Computed values

An O atom (bonded to 2 In and 1 Ga; 3.42 Å from the defect) at interstitial H (charge +1; as a hydroxyl; nearest metals Zn at 2.4 Å, Zn at 2.6 Å, In at 2.7 Å, In at 2.9 Å and Zn at 3.0 Å) in amorphous indium gallium zinc oxide with an atomic ratio of In:Ga:Zn = 5:1:6 was studied in r2SCAN meta-GGA (remark: such values missed their lab check; a learned potential made the glass), where its quadrupole coupling C_Q of ¹⁷O equals 5.06 MHz and its field-gradient asymmetry η equals 0.65.
The reaction MoCl5 → MoCl5* (between the inhibitors) at a full inhibitor layer of aniline (bound by aniline → C6H6N* + ½ H2; 4.5 per nm²) on bare TiN(100) (1.78 nm² cell, gas at 10 Pa) was studied in transition-state theory on optB88-vdW//r2SCAN+rVV10 (remark: not checked against measurements; from a constrained structure, not a true saddle; its electronic state is in doubt; the adsorbed precursor is ionized, so this holds only at about one per cell; the top may be a constrained point on the way into the layer; with estimated vibrations), where its Arrhenius activation energy of the reaction from the adsorbed state (400 °C) equals 1.43 eV, its log10 of the rate constant of the reaction from the adsorbed state in s⁻¹ (400 °C) equals 1.5 and its log10 of the forward rate per site in s⁻¹, ignoring the reverse reaction (400 °C) equals -3.6.
the hcp Ru(0001) / Sc-terminated C15 Al2Sc(111) junction (listed from the bottom up, matched at 4:1 surface cells, strained by up to 0.6%, close-packed rows parallel) was studied in LAK + Landauer transport (remark: the same calculation in r2SCAN missed its lab check on sharp joins of pure metals; an idealized interface), where its specific resistance equals 2.50 fΩ m², its mean electron reflection probability (incident from the lower Ru) equals 84.1 %, its mean electron reflection probability (incident from the upper Al2Sc) equals 50.9 % and its Landauer conductance per area equals 0.2701 ×10¹⁵ S/m².
Within PBEsol ΔSCF on r2SCAN+rVV10 geometries, a surface W atom (bonded to 10 W, and to Si of the adsorbate; 0.1 Å above the adsorbate-free surface's top heavy atom; one of 3 alike) beside reacted Si(nPr)Cl3 (split into C3H7Si (on W) and 3 × Cl (on W)) on pristine W(110) (surface coverage 0.88 nm⁻²) (remark: its lab check passed, but had no case like this; other products may be lower) is found to have a core-level W 4f7/2 binding energy (from the Fermi level, calibrated to one measured line) of 31.22 eV and a core-level W 4f7/2 binding-energy shift (relative to the substrate's own line) of -0.17 eV.
Within HSE06 hybrid DFT, Moᵢ in zinc-blende GaSb (F4̄3m, no. 216) (remark: an unsure finite-size correction; a lower state may be missing; spin-orbit coupling matters here, and is left out; less sure for a partly filled d or f shell; this method missed its lab check) is found to have a transition level above valence band (+1/0) of 0.40 eV and a transition level below conduction band (+1/0) of 0.48 eV.
Fe on In's site in bixbyite In2O3 (Ia-3) (charge +2, spin 3/2, on the In site with 6 O at a mean 2.18 Å, about S6 symmetry, nucleus: Fe with 6 O at 1.91 Å, part of the defect and with the most spin) was studied in HSE06 hybrid DFT (remark: transition-metal guests' couplings missed their lab check; the orbital term is left out, and may be large), where its principal ⁵⁷Fe hyperfine value (smallest in size) equals -13.2 MHz, its principal ⁵⁷Fe hyperfine value (middle in size) equals -14.8 MHz, its principal ⁵⁷Fe hyperfine value (largest in size) equals -14.8 MHz and its core-polarization part of the isotropic ⁵⁷Fe hyperfine coupling equals -37.5 MHz.
Within r2SCAN on r2SCAN+rVV10 geometries, an S atom (bonded to H and C, and to Al of the surface) of intact adsorbed EtSH on pristine AlN (101̄0) facet (surface coverage 1.08 nm⁻²) (remark: at best metastable, as a reacted form is lower) is found to have a Bader charge of S (ground state) of -0.19 e, a Bader charge of S (with the core hole, counting its charge) of -0.18 e and an adsorbate's gain of Bader electrons with the core hole (which overstates the charge transfer) of 0.22.
Within LC-ωPBE-D3(BJ)/SMD//B3LYP-D4, the aqueous cleavage of the Si-O bond of SiF3-OB(OH)3⁻ (a cluster model of borosilicate glass) by F⁻ (3 extra explicit H2O, [etchant] = 1 M, associative pathway) (remark: this method missed its lab check; continuum solvation is poor at so high a charge) is found to have a Gibbs energy of the reactant complex relative to the separated reactants (25 °C) of 45.6 kJ/mol, a Gibbs energy of the first transition state relative to the separated reactants (Si-F forms, 25 °C) of 50.7 kJ/mol, a Gibbs energy of the first intermediate relative to the separated reactants (adduct, 25 °C) of 5.5 kJ/mol, a Gibbs energy of the second transition state relative to the separated reactants (Si-O forms, 25 °C) of 38.6 kJ/mol, a Gibbs energy of the second intermediate relative to the separated reactants (adduct, 25 °C) of 18.6 kJ/mol and a Gibbs energy of the third transition state relative to the separated reactants (2 H transfers, 25 °C) of 48.7 kJ/mol.
tetragonal ZrO₂ in P42/nmc with La at 3.12% and Ga at 3.12% of the cation sites and O vacancies at 1.56% of the O sites for charge neutrality (cell and ions relaxed to zero stress, single Zr₃₀LaGaO₆₃ SQS cell) was studied in r2SCAN meta-GGA (remark: not checked against measurements), where its mean optical permittivity equals 5.00.
Within HSE06 hybrid DFT, an interstitial O2 molecule in amorphous In-Ga-Zn oxide (In:Ga:Zn = 1:1:4) (at a site beside a void where it rests at charge 0 as a triplet O2 molecule, with O bonded to no metal, and O bonded to Zn at 2.30 Å) (remark: a learned potential made the glass; not checked against measurements, and a related check on crystals missed; one site in one model; includes a lasting rearrangement of the glass) is found to have a transition level below conduction band (0/-2) of 0.58 eV, a transition level below conduction band (0/-1) of 0.73 eV and a transition level below conduction band (-1/-2) of 0.43 eV.
Within scalar-relativistic CCSD(T), an isolated neutral In–Xe atom pair (lowest state found, classical two-body scattering using the repulsive portion of V(R), COM collision energy) (remark: not checked against measurements) is found to have a momentum-transfer cross section (at 100 eV) of 5.91 Å² and a momentum-transfer cross section (at 300 eV) of 3.74 Å².
Within B3LYP-D4/C-PCM, the first transition state in the aqueous cleavage of the Al-O bond of [Al(OH)3-OSi(OH)3]⁻ (a cluster model of a silicate of Al) by H2O2 (keeping its O-O bond) (3 further explicit waters, etchant at 1 mol/L, a path on which the metal first binds the new group; at this point: Al-O forms and 3 H transfers) is found to have a Al-O distance (bond to the leaving group) of 1.844 Å, a magnitude of the imaginary frequency of 829 cm-1, a Al-O distance (forming bond) of 2.021 Å and an angle between the forming bond and the bond to the leaving group of 175 degrees.
Within PBEsol on HSE06 geometries, an N vacancy (charge -2; spin moment 1 μB; 4.6 Å into the amorphous Si3N4 from the interface; nearest its centre are Si at 1.3 Å, Si at 2.0 Å and N at 2.5 Å) in a stack of SiO₂-covered Si₃N₄ (remark: atoms' shifts narrowly missed their lab check; one small model of the interface; atoms move off their sites) is found to have an initial-state N 1s binding-energy shift caused by the defect (one atom 2.8 Å from the defect's centre) of -0.77 eV, an initial-state N 1s binding-energy shift caused by the defect (mean over 2 atoms 2.9 Å from the defect's centre) of -1.11 eV, an initial-state N 1s binding-energy shift caused by the defect (one atom 3.0 Å from the defect's centre) of -1.04 eV, an initial-state Si 2p binding-energy shift caused by the defect (one atom 3.1 Å from the defect's centre) of -1.18 eV, an initial-state Si 2p binding-energy shift caused by the defect (one atom 3.2 Å from the defect's centre, the lower in value of 2 sorts there) of -1.15 eV and an initial-state Si 2p binding-energy shift caused by the defect (one atom 3.2 Å from the defect's centre, the higher in value of 2 sorts there) of -0.94 eV.
Within r2SCAN+rVV10, an O atom (in H3O4Ru; bonded to Ru) of reacted RuO4 (split into ORu (on C and Si) and 3 × OH (with H from the slab, on Si)) on 4H-SiC(0001), with one H on each top Si atom (coverage 1.02 per nm²) (remark: other products may be lower) is found to have a bond length O-Ru of 1.74 Å and a height above the adsorbate-free surface's top heavy atom of 3.0 Å.
Within r2SCAN meta-GGA, Ruᵢ in monoclinic HfO₂ (spin-polarized, total moment 1 μB at charge state +3 and 2 μB at charge state +2) (remark: the spin is unsure; this method missed its lab check) is found to have a transition level above valence band (+3/+2) of 1.13 eV and a transition level below conduction band (+3/+2) of 3.46 eV.
Within ωB97M-V//ωB97X-D3(BJ), the gas-phase dissociation InMe(NMe2) → InMe + NMe2 (remark: not checked against measurements) is found to have a bond dissociation energy at 0 K of 1.02 eV.
Within rev-vdW-DF2, adsorbed SiCl₃I on the silicon-terminated (210) surface of HfSi (indexed with b < c < a) (remark: an adsorbate has partly split) is found to have a shortest bond from adsorbate Si to surface Si of 2.47 Å, a shortest bond from adsorbate Cl to surface Hf of 2.52 Å, a shortest bond from adsorbate I to surface Hf of 2.83 Å, a longest Cl-Si bond length within the adsorbate of 2.38 Å and a Si-I bond length within the adsorbate of 2.96 Å.
the gas-phase reaction WCl6 + H2 → WHCl5 + HCl was studied in CCSD(T)//PBE0-D3(BJ) (remark: not checked against measurements), where its reaction enthalpy at 298 K equals 64.6 kJ/mol.
Within r2SCAN ΔSCF on HSE06 geometries, a Si atom (bonded to 3 O at 1.63 to 1.65 Å; 1.4 Å from the defect's centre; 3.6 Å into the amorphous SiO2 from the interface at the Ga face (0001) of GaN) at an O vacancy (charge 0; 3.6 Å into the amorphous SiO2 from the interface at the Ga face (0001) of GaN) in a stack of polar-oriented GaN with SiO₂ overlayers (remark: atoms' shifts narrowly missed their lab check; one small model of the interface; the frozen core made Si's shifts 12% too large in test molecules) is found to have a core-level Si 2p binding-energy shift (relative to the mean line inside the amorphous SiO2 without the defect) of -0.90 eV.
Within detailed balance with unit sticking on r2SCAN+rVV10//rev-vdW-DF2, CH2CHI adsorbed on Rh(111) (remark: the same calculation in rev-vdW-DF2 missed its lab check on binding energies; some starts fell apart, so it may be short-lived; the slab's lower magnetic state isn't used) is found to have a log10 of the desorption rate constant in s⁻¹ (200 °C) of -8.9, a log10 of the desorption rate constant in s⁻¹ (300 °C) of -4.4 and a log10 of the desorption rate constant in s⁻¹ (400 °C) of -1.2.
Within PBE0-D3(BJ)//ωB97X-D3(BJ), NiF⁻ formation through loss of neutral OH in DEA to gaseous NiF(OH) (remark: not checked against measurements; a ground state's spin is unsure) is found to have a thermochemical threshold energy at 0 K of 2.63 eV.
gaseous ZrCp2Cl2 (N₂ bath gas at 100 Pa, reactant at 10 Pa) was studied in unimolecular rate theory on ωB97M(2)//PBE0-D3(BJ) (remark: the same calculation in ωB97M-V missed its lab check on main-group rates), where its log10 of an upper bound on the total one-step unimolecular decomposition rate in s⁻¹ (100 °C) equals -32.5, its log10 of an upper bound on the total one-step unimolecular decomposition rate in s⁻¹ (200 °C) equals -21.2, its log10 of an upper bound on the total one-step unimolecular decomposition rate in s⁻¹ (300 °C) equals -13.9, its log10 of an upper bound on the total one-step unimolecular decomposition rate in s⁻¹ (400 °C) equals -8.8 and its temperature at which an upper bound on the total one-step unimolecular decomposition rate reaches 0.01 s⁻¹ equals 605 °C.
an isolated pair of neutral S and Bi atoms (lowest electronic state found, the interaction energy over the bare nuclei's repulsion) was studied in scalar-relativistic r2SCAN (remark: not checked against measurements), where its screening function (0.3 Å apart) equals 0.123, its screening function (0.35 Å apart) equals 0.0967, its screening function (0.4 Å apart) equals 0.0771, its screening function (0.45 Å apart) equals 0.0620, its screening function (0.5 Å apart) equals 0.0504 and its screening function (0.6 Å apart) equals 0.0347.
Within HSE06 hybrid DFT, L10 PtCd (r2SCAN-relaxed structure) is found to have a mean Fermi velocity of 14.2 ×10⁵ m/s.
Within r2SCAN-D4//ωB97X-D3(BJ), the gas-phase dissociative ionization e⁻ + InF3(OMe2) → InF2(OMe2) + F⁺ + 2 e⁻ (remark: not checked against measurements) is found to have a thermochemical threshold energy at 0 K of 22.16 eV.
polar orthorhombic (Pca21) ZrO2 with Sn on 12.5% of the cation sites (stress-free, one quasi-random Zr28Sn4O64 cell, uniform polarization reversal with the polar and spacer layers swapping roles) was studied in r2SCAN+rVV10 (remark: another path to the same state is lower), where its volume per cation site (at the transition state) equals 36.09 Å³ and its theoretical band gap (at the transition state) equals 4.62 eV.
Within transition-state theory on r2SCAN+rVV10, the reaction H* + H* → H2(g) (recombinative desorption) at an adatom and the nearest rest atom (Si-H and Si-H) on otherwise clean Si(111)-2x2 adatom structure (periodic surface cell, 1.54 nm²) (remark: this method missed its lab check on barriers) is found to have a log10 of the rate constant of crossing the barrier in s⁻¹ (400 °C) of -3.4, a log10 of the rate constant of crossing the barrier in s⁻¹ (600 °C) of 0.5, a log10 of the rate constant of crossing the barrier in s⁻¹ (800 °C) of 2.9 and a log10 of the rate constant of crossing the barrier in s⁻¹ (1000 °C) of 4.6.
an isolated pair of neutral Se and Sn atoms (lowest electronic state found, the interaction energy over the bare nuclei's repulsion) was studied in scalar-relativistic r2SCAN (remark: not checked against measurements), where its screening function (1.3 Å apart) equals 0.00268, its screening function (1.4 Å apart) equals 0.00183, its screening function (1.5 Å apart) equals 0.00120, its screening function (1.6 Å apart) equals 0.000723, its screening function (1.8 Å apart) equals 9.25e-05 and its screening function (2 Å apart) equals -0.000245.
Within r2SCAN+rVV10//rev-vdW-DF2, the reaction HMe-amd* → Me-amd* + H* on Ni(111) (HMe-amd: N,N'-dimethylacetamidine, Me-amd: N,N'-dimethylacetamidinate) (remark: the same calculation in rev-vdW-DF2 missed its lab check) is found to have an activation barrier from the adsorbed reactant of 0.62 eV and an energy of the transition state relative to the gas-phase reactant of -1.26 eV.
the gas-phase reaction Al2(CH3)4Cl2 → 2 Al(CH3)2Cl was studied in CCSD(T)//PBE0-D3(BJ) (remark: not checked against measurements), where its dissociation enthalpy at 298 K equals 127.3 kJ/mol.
Within r2SCAN meta-GGA, the (Oᵢ–C_Si) defect complex in beta-Si₃N₄ (most favourable atomic arrangement for each defect charge) (remark: not checked against measurements) is found to have a lowest principal value of the elastic dipole (positive if it expands the crystal) (charge -2, Fermi level at the valence band top) of -3.1 eV, a middle principal value of the elastic dipole (positive if it expands the crystal) (charge -2, Fermi level at the valence band top) of 7.5 eV and a highest principal value of the elastic dipole (positive if it expands the crystal) (charge -2, Fermi level at the valence band top) of 11.0 eV.
Within ωB97M(2)//PBE0-D3(BJ), the gas-phase reaction SbMe2(OiPr) → SbMe2 + OiPr (remark: not checked against measurements) is found to have a bond dissociation enthalpy at 298 K of 306.7 kJ/mol.